Calculated properties

At the HISS + one-dimensional multiphonon theory with HSE06 coupling level, a defect pair of a N-for-O substitution and a N-for-O substitution (N_O–N_O) in monoclinic HfO2 in #14 (on the O site with 3 Hf neighbours at a mean 2.08 Å and the O site with 3 Hf neighbours at a mean 2.08 Å, net spin 0 μB at charge 0 and 1 μB at charge -1, in a metastable form at charge -1) (remark: it has rearranged away from the named sites; one charge is never the lowest (negative U); such values missed their lab check badly, and real capture can be far faster) shows a direct multiphonon capture cross-section at 300 K (electron capture at charge 0) of 8.5e-16 cm².